- hydrogenated a-SiC containing 42 atom % H (Si$_{40}$C$_{44}$H$_{60}$ supercell), reaction Si-Si + H2S → Si-SH + H-Si of one molecule with one Si-Si bond, at a representative 2.39 Å Si–Si bond, attacked Si coordinated by 1 H, 2 C and 1 Si, leaving Si by 2 C and 2 Si at 95°, 115° and 130° to the bond: rev-vdW-DF2 on r²SCAN+rVV10 geometries (remark: not checked against measurements; the glass is a bond-switching model) energy of the molecule beside the bond before it reacts (relative to the free gas and the empty glass) 0.35 eV
- non-crystalline As$_2$Se$_3$, reaction As-As + H2 → As-H + H-As of one molecule with one As-As bond, at one typical 2.54 Å bond, attacked As bonded to 2 Se and 1 As, leaving As bonded to 2 Se and 1 As at 86° and 96° to the bond: rev-vdW-DF2 on r²SCAN+rVV10 geometries (remark: not checked against measurements; a learned potential made the glass) energy of the molecule beside the bond before it reacts (relative to the free gas and the empty glass) 0.17 eV
- non-crystalline GeSe, reaction Ge-Se + H2O → Ge-OH + H-Se of one molecule with one Ge-Se bond, single bond of length 2.43 Å chosen for a low saddle-point energy, nearest neighbours 2 Se and 2 Ge for the attacked Ge and 2 Ge for the leaving Se, angle at the latter 94°: PBE0-D3(BJ) on r²SCAN+rVV10 geometries (remark: not checked against measurements; a learned potential made the glass) energy of the molecule beside the bond before it reacts (relative to the free gas and the empty glass) -0.20 eV